Calculated properties

Calculations on the (100) surface of ZrTaC2 (space group P4/nmm) (9.6 Å film) with HSE06 yield an electron work function of 3.46 eV. With HISS, we obtain for the (100) surface of Fe2PdAl2B2 (space group Cmmm) (5.8 Å film) (remark: doubtful) an electron work function of 4.29 eV. Calculations on a (1 1 0) slab of Ca-Mg-Ga compound CaMgGa₂ (space group Fm3̄m) (9.8 Å thick) with GGA-PBEsol yield an electron work function of 3.50 eV. With r²SCAN, we obtain for a (1 0 1) slab of Fe-Ir-Ga compound FeIr₃Ga₂ (space group P4/mmm) (8.5 Å thick) an electron work function of 4.44 eV. With LDA, we obtain for a (010)-cut slab of Au-Sn compound AuSn₄ (~12 Å thick) an electron work function of 4.21 eV. With r²SCAN, we obtain for a (101̄0) slab of CGaMo₂ MAX phase (space group P6₃/mmc) (13.1 Å thick) an electron work function of 4.17 eV. Calculations on a (1 1 0) slab of Sc-Au-Ga compound Sc₄AuGa₃ (space group P4/mmm) (11.8 Å thick) with r2SCAN+D3(BJ)-ATM yield an electron work function of 4.00 eV. Calculations on a (001)-cut slab of HfTi₂Sb (hafnium titanium antimonide) (roughly 8 angstroms thick, using the ordered phase's crystallographic axes, outermost titanium atoms replaced by zirconium) with GGA-PBEsol yield an electron work function of 3.97 eV. With PBEsol+D3(BJ), we obtain for the (100) surface of SnGe2 (space group C2/m) (18.9 Å film, hydrogen-capped) an electron work function of 4.08 eV. With HSE06, we obtain for the (11-20) surface of IrCo2NiGa4 (space group R-3m) (4.1 Å film) an electron work function of 4.87 eV. Calculations on a (101̄0) slab of Cu-In compound CuIn (space group P6/mmm) (15.3 Å thick) with r²SCAN yield an electron work function of 4.40 eV. With r²SCAN, we obtain for a freestanding sheet of ordered ZrSe₀.₅Te₁.₅ (space group Pm) (2-layer) an electron work function of 5.00 eV. With HISS, we obtain for the (110) surface of MgRuCoSi (space group F-43m) (10.3 Å film) an electron work function of 4.13 eV. Calculations on the (001) surface of VB (space group Pnma) (6.4 Å film) with r2SCAN-L yield an electron work function of 4.36 eV. Calculations on a (1 1 0) slab of Mg-Rh-In compound Mg₅Rh₄In (space group P4/mmm) (8.8 Å thick) with HSE06 yield an electron work function of 4.19 eV. Calculations on a (1 0 0) slab of Fe-Ir-Ni compound FeIr₂Ni (space group I4̄m2) (3.6 Å thick) with r²SCAN yield an electron work function of 4.91 eV. Calculations on a (112̄0) slab of BiC₂GeTi₄ (space group P6̄m2) (6.3 Å thick) with vdW-DF2 yield an electron work function of 4.11 eV. With MS0, we obtain for a (101̄0) slab of MgCuSb (magnesium copper antimonide) (space group P6₃mc) (11.2 Å thick) (remark: doubtful) an electron work function of 4.35 eV. Calculations on a (101̄1) slab of Ca-Mg compound CaMg₃ (space group P6₃/mmc) (3.9 Å thick) with HSE06 yield an electron work function of 3.15 eV. With LDA, we obtain for a freestanding sheet of Ta₅Te₂ (tantalum telluride) an electron work function of 3.99 eV. Calculations on the (010) surface of In2Ga3AsSb4 (space group Imm2) (6.6 Å film) with LDA (remark: doubtful) yield an electron work function of 4.64 eV. With BLYP, we obtain for a (112̄0)-cut slab of Sr-Ag-Cu compound SrAgCu (approximately 11 Å thick, with Au on the outermost Ag sites) an electron work function of 2.41 eV. With r²SCAN, we obtain for the (11-20) surface of TaCrB4 (space group P6/mmm) (7.6 Å film) (remark: doubtful) an electron work function of 5.08 eV. Calculations on a (1 0 1) slab of ZrTa₂Si₂ (zirconium tantalum silicide) (space group P4/mbm) (9.3 Å thick) with GGA-PBEsol yield an electron work function of 3.90 eV. With HISS, we obtain for a (101̄0) slab of Sc₂Zr₃N₄ (scandium zirconium nitride) (space group P3̄m1) (5.6 Å thick) an electron work function of 3.62 eV. Calculations on a (0 1 0) slab of Rb₄Hg₂O (rubidium mercury oxide) (space group C2/m) (10.7 Å thick) with GGA-PBEsol yield an electron work function of 2.07 eV. With HSEsol, we obtain for a (0 1 0) slab of Ca-Cu-Ga compound Ca₂Cu₂Ga (space group C2/c) (5.6 Å thick) an electron work function of 2.93 eV. With r²SCAN, we obtain for a (0 1 0) slab of La₂ZnSi (lanthanum zinc silicide) (space group P2₁/m) (6.2 Å thick) an electron work function of 2.84 eV. Calculations on a (1 0 0) slab of BaRuRhP₂ (barium ruthenium rhodium phosphide) (space group I4̄m2) (7.9 Å thick) with GGA-PBEsol yield an electron work function of 4.14 eV. With BEEF-vdW, we obtain for a (0001)-cut slab of Ta-Ni compound TaNi₃ (~13 Å thick) an electron work function of 5.13 eV. With r²SCAN, we obtain for a (0 0 1) slab of trinickel phosphide (space group Cmcm) (16.4 Å thick) an electron work function of 4.07 eV. With GGA-PBEsol, we obtain for a (1 0 0) slab of Ba-Ga-Al compound BaGa₃Al (space group I4mm) (6.8 Å thick) an electron work function of 3.68 eV.